- InAl4P3As2 [Imm2], -2.4% biaxial strain in the (001) plane: SevenNet-l3i5 (machine-learned potential) (remark: without LO-TO splitting) ω_max(Γ) 433 cm⁻¹
- I6InPbSc [P312]: hybrid DFT (HSE06) (remark: without LO-TO splitting) ω_max(Γ) 197 cm⁻¹
- Cu5In [P-62m]: SevenNet-0 (machine-learned potential) (remark: without LO-TO splitting) ω_max(Γ) 220 cm⁻¹
- Co2Ge2Zn [P-3m1], at the lattice parameters of Co2SiGe2: HISS (remark: without LO-TO splitting) ω_max(Γ) 320 cm⁻¹